When ScInZnSe3 (Cmcm) is calculated with HSE06, the cell length a is 3.948 Å, the lattice constant b is 14.65 Å, the c lattice constant is 10.46 Å, the crystal density is 5.075 g/cc, the average nearest-neighbour interatomic distance is 2.642 Å and the shortest interatomic contact is 2.427 Å.